Simulation summary

At the HSE06 level, CaAgCrF6 (space group P-31c) shows a calculated E_g (direct) of 5.07 eV.
According to r2SCAN, CaAg3Au2 (space group C2/m, no. 12) has a calculated fundamental gap including spin–orbit effects of 0.00 eV.